Within MACE-MPA-0+D3(BJ) (machine-learned potential), ZnAl2O4 spinel is found to have an energy of formation of -2.8 eV per atom. Experiment gives it a formation enthalpy of -2071 kJ/mol (298 K).

Na2PS3(1 1 0) [C2/m, monoclinic] (5.6 Å film) was studied in HSE06@PBE, where its computed band gap equals 4.1 eV.

The (010) surface of BaAsBr [Cc] (4.9 Å film) was studied in LDA (remark: doubtful: the cells may differ in a second way, such as a distortion that only some of them made, so their differences needn't come from the stated change), where its work function equals 4.7 eV.

Within SevenNet-l3i5 (machine-learned potential), a neutral sulfur vacancy in Na2ZnS2 [Ibam, orthorhombic] (30-atom cell, from the pure elements) is found to have a defect formation energy of 2.9 eV.